[r2SCAN+rVV10] K4H3Cl [Cmmm]: electron m* (∥ a) = 0.49 m₀, electron effective mass along c = 0.97 m₀, effective mass of electrons along the crystallographic b axis = 1.5 m₀